r²SCAN+rVV10 predicts that rocksalt europium selenide (Fm$\bar{3}$m, #225) has a Eu 5d orbital occupancy per atom of 1.4, a Eu 4f orbital occupancy per atom of 6.9, a band center ε_4f − E$_{F}$ of occupied Eu states of -0.32 eV, a Se 4p orbital occupancy per atom of 4.6 and a band center ε_4p − E$_{F}$ of occupied Se states of -3.73 eV.

DFT-r2SCAN gives VIrIn$_{7}$O$_{8}$ (F$\bar{4}$3m, #216) an In 5s orbital occupancy per atom of 0.9, an occupied In 5s band center relative to the valence band maximum of -5.25 eV, an In 5p orbital occupancy per atom of 1.1, an occupied In 5p band center relative to the valence band maximum of -4.18 eV, an Ir 5d orbital occupancy per atom of 8.2 and an occupied Ir 5d band center relative to the valence band maximum of -2.41 eV.

DFT-r2SCAN gives Zn$_{15}$Ir$_{2}$Y$_{2}$ (R$\bar{3}$m, #166) an Y 4d orbital occupancy per atom of 2.8, a band center ε_4d − E$_{F}$ of occupied Y states of -2.31 eV, an Ir 5d orbital occupancy per atom of 8.5, a band center ε_5d − E$_{F}$ of occupied Ir states of -2.57 eV, a Zn 3d orbital occupancy per atom of 10 and a band center ε_3d − E$_{F}$ of occupied Zn states of -7.74 eV.

DFT-r2SCAN gives PbZnCa (P6$_{3}$mc, #186) a Zn 3d orbital occupancy per atom of 10, a band center ε_3d − E$_{F}$ of occupied Zn states of -8.00 eV, a Pb 6s orbital occupancy per atom of 1.8, a band center ε_6s − E$_{F}$ of occupied Pb states of -9.42 eV, a Pb 6p orbital occupancy per atom of 4.1 and a band center ε_6p − E$_{F}$ of occupied Pb states of -2.64 eV.